Compound & Space group & Theory & Remark & Formation enthalpy [eV atom⁻¹] & experiment \\
\hline
Mg$_4$CdO$_5$ & Immm & LDA & - & -2.70 & - \\
In$_5$GaP$_3$Sb$_3$ & Pm & PBE+D4 & doubtful: it includes the strain energy of another functional's geometry & -0.06 & - \\
hafnium diselenide & P2$_1$/c & LDA & doubtful: it includes the strain energy of another functional's geometry & -1.24 & - \\
scandium tantalate & Pc & PBEsol & - & -3.27 & - \\
VNbO$_4$ & I$\bar{4}$m2 & PBE & - & -2.50 & - \\
orthorhombic zinc germanium nitride & Pna2$_1$ & PET-MAD-S 1.6+D3(BJ) (machine-learned potential) & - & -0.42 & - \\
TaNbW$_{12}$ & Cmmm & PET-OMAD-S (machine-learned potential) & - & -0.02 & - \\
TiAlO3 & R3c & PBEsol & - & -2.93 & - \\
CuGaPCl & R3m & RPBE & doubtful: it includes the strain energy of another functional's geometry & -0.39 & - \\
hexagonal barium chloride & - & PBEsol & - & -2.64 & BaCl2 (Pnma): formation enthalpy = -860.1 kJ/mol (298.15 K) \\
Sc$_2$TaNbRu$_4$Si$_4$ & Pm & r²SCAN+rVV10 & doubtful: it includes the strain energy of another functional's geometry & -0.82 & - \\
rhombohedral K$_2$Sn$_2$O$_3$ & R$\bar{3}$m & r2SCAN & - & -1.59 & - \\